| Compound | Space group | Case | Theory | Result | observed |
|---|---|---|---|---|---|
| SmCr2Si2 | #139 | - | DFT-PBEsol | volume per atom 16.2 Å³/atom | - |
| Cu2MoO6 | #12 | - | DFT (r2SCAN) | enthalpy of formation -1.24 eV per atom | - |
| Fe5Be5GaSi4 | I4 | (110) surface, no spin | DFT (r2SCAN) | E_surf 2.44 J/m² | - |
| ferrous molybdate | #9 | - | r²SCAN+U | largest atomic magnetic moment 3.39 Bohr magnetons; μ_0M 0.00 T; FM stabilisation energy against the most favourable competing order -9.8 meV per magnetic atom | - |
| Ta3O4N | #176 | - | DFT (r2SCAN) | volume per atom 11.9 Å³/atom | - |
| spinel ZnFe2O4 | Fd-3m | - | r²SCAN+U | K_0 184 GPa | bulk modulus = 180 GPa (spinel, 298 K, isothermal, second-order Birch-Murnaghan fit, high-pressure X-ray diffraction) |
| Pd2O(SO4) | #16 | - | r²SCAN+rVV10 | density 5.52 g/cm³; E_hull (compound itself excluded from the hull) 40 meV/atom; cohesive energy 4.21 eV per atom; N(E_F) 0.05 per eV per atom | - |
| CsMnO2 | #141 | - | r²SCAN+U | volume per atom 20.0 Å³/atom | - |
| UNb3 | #10 | - | DFT (r2SCAN) | enthalpy of formation -0.01 eV per atom | - |
| Al4BC | P3m1 | - | DFT (r2SCAN) | volume per atom 13.6 Å³/atom | - |
| Rb4Ge3SiTe6 | P21 | - | hybrid DFT (HSE06) | calculated min. direct gap 2.09 eV; calculated band gap including spin-orbit coupling 1.99 eV | - |
| Rb2K2ZrPo4 | P4/nmm | - | DFT (r2SCAN) | volume per atom 41.6 Å³/atom | - |